Computed values

| formula | space group | theory | computed band gap [eV] |
|---|---|---|---|
| RbKTeSe₂ | Cm, #8 | an optimally tuned hybrid with spin-orbit coupling | 1.94 |